{"compound": "CoAgAl", "space_group": "P3m1", "method": "EAM (force field)", "lowest Γ-point phonon frequency excluding acoustic modes (imaginary reported as negative) [cm^-1]": 48.16}